DFT results

[r2SCAN+rVV10] bare tungsten(110), reaction Mo(C6H6)2 → C12H11Mo* + H* (by C-H scission) at a full inhibitor layer of aniline (bound by aniline → C6H6N* + ½ H2; 2.7 per nm²), 1.48 nm² of surface per supercell (remark: the inhibitors move aside, over an unknown barrier): reacting C···H separation at the transition state = 1.53 angstrom, reacting H···W separation at the transition state = 3.16 angstrom, reacting C···W separation at the transition state = 2.27 angstrom
[transition-state theory on optB88-vdW//r2SCAN+rVV10] amorphous Al2O3 with 7.2 OH per nm², reaction acetone → acetone* (bound by its C and its O, with one of the surface's OH pulled off it and onto the C in the product's settled form), 1.11 nm² cell, gas at 10 Pa (remark: r2SCAN+rVV10 missed its lab check on sticking probabilities; a lower path may exist; one patch of a glass that a learned potential made; the slab has a lower form): log10 kr (reverse reaction, kr in s⁻¹) at 250 °C = 6.8
[transition-state theory on r2SCAN+rVV10] bare TiN(100), reaction HfCl4 → HfCl3* + Cl* at a full inhibitor layer of ethanol (bound by EtOH → C2H5O* + ½ H2; 6.7 per nm²), less one molecule per cell,, 1.78 nm² cell, gas at 10 Pa (remark: not checked against measurements; from a constrained structure, not a true saddle; the rate leaves out the wait in a deeper state, so may be far too fast; the top may be a constrained point on the way into the layer; with estimated vibrations): Arrhenius activation energy of the reaction from the adsorbed state at 250 °C = 0.20 eV, log10 kr (reverse reaction, kr in s⁻¹) at 250 °C = -12.3, log10 of the reaction probability per surface collision at 250 °C = -2.2
[optB88-vdW//r2SCAN+rVV10] bare molybdenum(110), reaction MoO2Cl2 → MoO2Cl2* (between the inhibitors) at a full inhibitor layer of octylphosphonic acid (bound by OctPO3H2 → PC8H18O3* + ½ H2; 5.9 per nm²), less one molecule per cell,, 1.54 nm² of surface per supercell (remark: not checked against measurements; a product has no bond to the surface, and might desorb; other bonds change too; the reference layer relaxed to a lower form): reaction energy with the products still adsorbed, referenced to the separated reactants = -2.48 eV
[ωB97M-V//r2SCAN+rVV10] amorphous HfO2 with 6.7 OH per nm², reaction O-H* + Hf(NMe2)4 → O-Hf(NMe2)3* + HNMe2 (Hf(NMe2)4 = tetrakis(dimethylamido)hafnium) at a full inhibitor layer of 1,2-ethanedithiol (bound by ethanedithiol + OH* → C2H5S2* + H2O; 3.3 per nm²), less one molecule per cell,, 1.19 nm² cell (remark: not checked against measurements; from a constrained structure, not a true saddle; one patch of a glass that a learned potential made): transition-state energy relative to the separated reactants = -1.80 eV, transition-state destabilization by the inhibitor (positive if raised), inhibited minus uninhibited surface at their respective best sites = 0.33 eV
[transition-state theory on rev-vdW-DF2//r2SCAN+rVV10] bare ruthenium(0001), reaction Cu(dmap)2 → C10H23CuN2O2* + H* (by C-H scission; Cu(dmap)2 = bis(1-dimethylamino-2-propoxo)copper), 1.57 nm² surface unit cell, gas-phase pressure of 10 Pa (remark: this method missed its lab check on sticking probabilities; other bonds change too): log10 kr (reverse reaction, kr in s⁻¹) at 250 °C = 2.7, log10 of the reaction probability per surface collision at 250 °C = 0.0
[transition-state theory on HSE06-D3(BJ)//r2SCAN+rVV10] dried amorphous SiO2, with strained, exposed Si and 1.4 free OH per nm², bis(ethylcyclopentadienyl)ruthenium adsorbed on a full inhibitor layer of butanethiol (bound by BuSH → C4H9S* + H*; 0.7 per nm²), 1.45 nm² cell (remark: not checked against measurements; one patch of a glass that a learned potential made; the slab has a lower form; with estimated vibrations): Arrhenius activation energy for molecular desorption (250 °C) = 0.88 eV, log10 of the molecular desorption rate constant in s⁻¹ at 150 °C = 7.7, log10 of the molecular desorption rate constant in s⁻¹ at 250 °C = 9.8, log10 of the molecular desorption rate constant in s⁻¹ at 350 °C = 11.1
[ωB97M-V//r2SCAN+rVV10] β-Si₃N₄(0001) surface terminated with 6.0 Si-H and 6.0 NH groups per nm², reaction N-H* + HfCp(NMe2)3 → N-Hf(C5H5)(NMe2)2* + HNMe2 (HfCp(NMe2)3 = (cyclopentadienyl)tris(dimethylamido)hafnium), 1.50 nm² of surface per supercell (remark: r2SCAN+rVV10 missed its lab check on barriers): activation energy from the adsorbed state = 1.49 eV, transition-state energy relative to the separated reactants = 0.57 eV